IrGe (space group Pnma, No. 62), r2SCAN structure, axes b < a < c / r2SCAN meta-GGA / ballistic conductance per area (across the (111) plane) 0.747 ×10¹⁵ S/m²